First-principles data

Ba3Sc2S6 (barium scandium sulfide) [I4/mmm, no. 139]
functional: r2SCAN-L
computed electronic band gap: 1.28 eV